Computed values

1. SrSi(BO3)2 in Ibam: HSE calculated min. direct gap 6.59 eV
2. orthorhombic SnCdSe₂ in Cmc2₁: r²SCAN formation energy -0.55 eV atom⁻¹